DFT results

HSE06+BSE run on Na2CdBr4 (sodium cadmium bromide) in Cmmm, orthorhombic, -2.25% uniaxial strain along [001] finished: EB of the lowest-lying direct exciton = 0.791 eV, reflectance (589 nm) = 10.92 %, real part of the complex refractive index at 589 nm = 1.987